Simulation summary

According to rev-vdW-DF2, scission of surface-bound CCCCC into surface-bound CCCC and a carbon adatom on Rh(111) has a transition-state C–C bond length for the bond being broken of 2.07 angstrom, an absolute value of the transition-state imaginary frequency, frozen slab of 352 cm⁻¹, a net charge on the adsorbate at the saddle point (Bader partitioning) of -1.07 e and an E_ZPE(TS) − E_ZPE(IS) of -0.04 eV. At the PBE0-D3(BJ) level, the gas-phase reaction Al(CH2CHCH2)(CH3)2 → AlH(CH3)2 + CH2CCH2 (remark: the same calculation in ωB97M-V missed its lab check on main-group barriers; the saddle lies below the separated products; a bond opens before this saddle, over an unknown barrier) shows an activation enthalpy of an individual reaction step at 298 K of 181.7 kJ/mol and an entropy of activation at 298 K and 1 bar for a single step of -8 J/(mol K). According to B2GP-PLYP-D3(BJ)//ωB97X-D3(BJ), the gas-phase dissociative ionization e⁻ + MgCl(NCO) → Mg(NCO) + Cl⁺ + 2 e⁻ (remark: not checked against measurements) has a thermochemical reaction threshold ΔE(0 K) of 17.56 eV. At the r²SCAN level, a free-standing 0.96 nm diameter [111] nanowire of AlIr (No. 221) (28 atoms per repeat, as Al14Ir14, 300 K, current along the wire, by projection on atomic spheres) (remark: magnetic here, unlike the bulk, perhaps spuriously; functionals differ widely on its moments; another spin state competes; the k-mesh may miscount a channel) shows a ballistic conductance fraction at undercoordinated sites of 82.0 %. At the HSE06 on r2SCAN geometries level, an In atom (bonded to 6 O; to 5 O without the defect; 2.70 Å from the defect) at interstitial H (charge +1; as a hydroxyl; nearest metals In at 2.7 Å, Ga at 2.7 Å, In at 2.7 Å, Ga at 2.8 Å and In at 2.9 Å) in amorphous indium-gallium oxide (1:1 In:Ga) (remark: such values missed their lab check, which had only other elements; a learned potential made the glass; includes a lasting rearrangement of the glass) shows a ¹¹⁵In C_Q of -176 MHz. At the r2SCAN+rVV10 level, a free-standing (-101) film of 8 cation layers cut from monoclinic (P21/c) Hf0.5Zr0.5O2 (Hf and Zr in alternate planes, with 3 NH3 taken up on each face per 35 Å² cell) (remark: not checked against measurements) shows an average Bader charge of 3-fold coordinated surface O of -1.31 e, a mean surface M–(μ_1-OH) distance of 2.04 angstrom and a net Bader charge averaged over surface OH units each bonded to 1 metal ion of -0.70 e. At the scalar-relativistic PBE0 level, an isolated F⁰–Ru⁰ atom pair (lowest electronic state found, relative to the separate atoms) (remark: not checked against measurements) shows an interatomic potential at 0.2 Å of 7507.2 eV, an interatomic potential at 0.25 Å of 4664.2 eV, an interatomic potential at 0.3 Å of 3033.7 eV, an interatomic potential at 0.35 Å of 2065.4 eV, an interatomic potential at 0.4 Å of 1465.0 eV and an interatomic potential at 0.45 Å of 1070.3 eV. At the RPBE//rev-vdW-DF2 level, cyclo-CH2CH2CH2CH2CH adsorbed on the Al/Ni-terminated NiAl(110) surface (remark: the same calculation in rev-vdW-DF2 missed its lab check) shows a formation energy referenced to gas-phase CH4 and H2 of 5.57 eV. According to HSE06 ΔSCF on r2SCAN+rVV10 geometries, an O atom (in Cl3H2HfO3Si; bonded to Si and Hf) of the adsorbed product of the step Si-O-H* + HfCl4 → Si-O-HfCl3* + HCl (earlier: SiCl4 binds at O-H and loses Cl as HCl, then H2O replaces the grafted group's Cl with OH, releasing HCl (three times)) on α-cristobalite SiO2(101) with 4.9 Q³ silanols/nm² (coverage 0.61 per nm²) (remark: not checked against measurements; the product may have lower forms) has an O 1s binding energy shift relative to O bonded to 2 H in gas-phase H2O of -2.66 eV. At the scalar-relativistic r2SCAN level, an isolated Si⁰–W⁰ atom pair (lowest electronic state found, relative to the separate atoms) (remark: not checked against measurements; lacks spin-orbit coupling, which matters here) shows an interatomic potential at 1.5 Å of 10.69 eV, an interatomic potential at 1.6 Å of 5.628 eV, an interatomic potential at 1.8 Å of 0.063 eV, an interatomic potential at 2 Å of -2.144 eV and an interatomic potential at 2.2 Å of -2.866 eV. According to PBEsol + Landauer transport, W at the (11-21)[1-100] symmetric tilt boundary in hexagonal close-packed Ru (substituting for Ru, 4.77 solute atoms per nm²) (remark: the same calculation in r2SCAN missed its lab check on pure metals' clean boundaries; may not be converged) has a segregation-induced change in GB specific resistance of 0.112 fΩ m², a specific resistance of 0.509 fΩ m², a mean electron reflection probability of 44.3 % and a Landauer conductance per unit area of 0.8705 ×10¹⁵ S/m². At the r²SCAN level, Al on Si's site next to interstitial O in β-Si3N4 (P63/m) (in its lowest form at each charge) (remark: not checked against measurements) shows a lowest eigenvalue of the elastic dipole tensor in charge state -1, with the Fermi level at the VBM (positive for lattice expansion) of 5.3 eV, a median eigenvalue of P_ij for q = -1 and E_F = E_v (positive = lattice expansion) of 12.5 eV and a largest principal value of the elastic dipole tensor in charge state -1 with the Fermi level at the VBM (positive for lattice expansion) of 14.5 eV. At the r²SCAN level, interstitial N in monoclinic HfO2 (P21/c) (charge +3) (remark: such values missed their lab check, which had only other elements; the frozen core may make Hf's shifts 10 to 20% too large) shows a Hf 4f XPS binding energy shift from the pristine host (initial-state approximation, one atom 2.5 Å away from the defect center) of 0.58 eV, a Hf 4f XPS binding energy shift from the pristine host (initial-state approximation, one atom 2.7 Å away from the defect center) of 1.03 eV, a Hf 4f XPS binding energy shift from the pristine host (initial-state approximation, one atom 2.9 Å away from the defect center) of 0.76 eV, a Hf 4f XPS binding energy shift from the pristine host (initial-state approximation, one atom 3.0 Å away from the defect center) of 0.77 eV and an initial-state Hf 4f core-level binding-energy shift relative to the perfect crystal, averaged over 2 atoms 3.3 Å from the defect center of 0.86 eV. According to ωB97M-V//ωB97X-D3(BJ), the gas-phase dissociation MoCp2Me⁺ → MoCpMe + Cp⁺ (remark: not checked against measurements; a ground state's spin is unsure) has a ΔE of dissociation at 0 K of 6.66 eV. According to r²SCAN, an O atom (bonded to 4 In; 3.01 Å from the defect) at interstitial H (charge -1; as a hydroxyl; nearest metals In at 2.9 Å, In at 2.9 Å, In at 2.9 Å, In at 3.0 Å and In at 3.0 Å) in a-In2O3 (remark: such values missed their lab check; a learned potential made the glass; it may ionize in a larger cell; metals trap two of the electrons, and in HSE06 such forms are almost never as stable as charge +1; includes a lasting rearrangement of the glass) has a ¹⁷O C_Q of 2.89 MHz and an EFG asymmetry parameter η of 0.36. According to r2SCAN+rVV10//rev-vdW-DF2, AlCl3 (C2/m) (remark: not checked against measurements) has an E_f of -1.86 eV atom⁻¹. When it is measured, the formation enthalpy is -704.2 kJ/mol (298.15 K). According to HSE06, the Ga_N defect in wurtzite GaN (in its lowest form at each charge) (remark: not checked against measurements) has a formation energy change ΔE_form at the VBM for defect charge -1 and a -1.5% hydrostatic change in cell volume of 376 meV, a formation energy change ΔE_form at the VBM for defect charge -1 and a +1.5% hydrostatic change in cell volume of -371 meV, a formation enthalpy change of the defect in charge state -1 with -2% equibiaxial strain in the (001) plane, Fermi energy at the valence-band edge of 553 meV, a formation enthalpy change of the defect in charge state -1 with +2% equibiaxial strain in the (001) plane, Fermi energy at the valence-band edge of -825 meV and a formation energy at +1% strain under [100] uniaxial stress relative to the unstrained crystal, charge state -1, energetically most favourable orientation, Fermi level at the valence band maximum of -186 meV. At the LDA level, lithium and gallium co-doped zinc blende ZnO, 4.17 at.% Li and 4.17 at.% Ga on the cation sublattice (stress-free, one quasi-random Zn44Li2Ga2O48 cell) (remark: not checked against measurements) shows an energy referenced to the wurtzite polymorph of 20.9 meV per formula unit. According to r2SCAN+rVV10, the Ir_In defect in zinc-blende InP has a shortest Ir–P bond length, q = +2 of 2.29 angstrom, an Ir dopant offset from the lattice site at q = +2 of 0.05 angstrom, a shortest Ir–P bond length, q = +1 of 2.30 angstrom, an Ir dopant offset from the lattice site at q = +1 of 0.03 angstrom, a shortest Ir–P bond length, q = 0 of 2.29 angstrom and an Ir dopant offset from the lattice site at q = 0 of 0.16 angstrom. According to transition-state theory on HSE06-D3(BJ)//r2SCAN+rVV10, the reaction Si2H6(g) → SiH3* + SiH3* (dissociative adsorption; SiH3 goes to the Si atom and SiH3 to the C atom) at the two atoms of one dimer (bare Si and bare C) on otherwise H-terminated Si(001)-(2×1) (2.36 nm² cell) (remark: r2SCAN+rVV10 missed its lab check on barriers) has a log10 r (r in s⁻¹ per free site), from the gas phase at 1 Torr and 400 °C of 3.1, a log10 r (r in s⁻¹ per free site), from the gas phase at 1 Torr and 600 °C of 2.8, a log10 r (r in s⁻¹ per free site), from the gas phase at 1 Torr and 800 °C of 2.6, a log10 r (r in s⁻¹ per free site), from the gas phase at 1 Torr and 1000 °C of 2.5, a log10(k/s⁻¹) from the adsorbed state at 400 °C of 9.0 and a log10(k/s⁻¹) from the adsorbed state at 600 °C of 9.6. According to r²SCAN, an O atom (bonded to 1 In, 1 Ga and 2 Zn; 3.44 Å from the defect) at an O vacancy (charge +2; the missing O was bonded to 2 In, 1 Ga and 1 Zn; nearest metals Zn at 2.5 Å, In at 2.5 Å, Ga at 2.7 Å, In at 2.8 Å and Zn at 3.1 Å) in a-InGaZnO4 (remark: not checked against measurements; a learned potential made the glass; without the cell's charged background, about 0.2 eV higher per unit of positive charge; with the core hole its sign may differ) has an initial-state oxygen 1s core-electron binding energy minus its mean value in the film without defects of -0.01 eV and an initial-state contribution to the O 1s binding energy shift, referenced to the same atom with no defect present of 0.17 eV. At the r2SCAN+rVV10//rev-vdW-DF2 level, the elementary step *BF → *B + *F on W(110) (remark: not checked against measurements) shows an energy change of the surface reaction, each species adsorbed on its own of 0.28 eV. At the transition-state theory on r2SCAN+rVV10 level, the reaction C6H15OSi* + H* → C6H16OSi at a full inhibitor layer of butyl(dimethylamino)dimethylsilane (bound by SiMe2(nBu)(NMe2) + H* → SiC6H15* + C2H7N; 2.7 per nm²) on a-Al2O3 with a surface OH coverage of 7.2 per nm² (1.11 nm² cell) (remark: this method missed its lab check on layers' densities and losses; one patch of a glass that a learned potential made; the slab has a lower form) shows a base-10 logarithm of the product desorption rate constant in s⁻¹ at 250 °C of 8.7. According to r2SCAN+rVV10, a freestanding 6-cation-layer (100) slab cleaved from bulk C2/m β-Ga2O3 (indexed on a 12.2 × 3.0 × 5.8 Å cell, 2×1 cell, with 1 × (O replaced by 2 F) on each face per 35 Å² cell) (remark: not checked against measurements) has a ⟨q_Bader⟩ of cations in cation layer 1 (surface layer = 1, average of both faces) of 1.97 e, a ⟨q_Bader⟩ of cations in cation layer 2 (surface layer = 1, average of both faces) of 1.95 e and a ⟨q_Bader⟩ of cations in cation layer 3 (surface layer = 1, average of both faces) of 1.96 e.